First-principles data

orthorhombic LiLaGeP2 (Pmmm) | WC | near-Fermi-level density of states (DOS, window half-width ≈ 0.2 eV) 0.300 states/eV per atom
tetragonal ThSb2 (P4/nmm) | PBEsol | near-Fermi-level density of states (DOS, window half-width ≈ 0.2 eV) 0.391 states/eV per atom | G_Hill 32.16 GPa | Young's modulus E in the Hill approximation 85.20 GPa | c11 127.2 GPa | c12 77.15 GPa | c13 55.07 GPa